GaInAlB$_3$N$_3$P$_3$ (No. 143) | PET-OMat-S+D3(BJ) (machine-learned potential) | shear modulus (Hill average): 96.79 GPa | Young's modulus (Hill average): 239.4 GPa | highest zone-centre vibration of the computed cell: 891.7 cm⁻¹ | energy of mixing from Al2GaB3N3P3 and In2GaB3N3P3 in the P31m structure: -8.560 meV/atom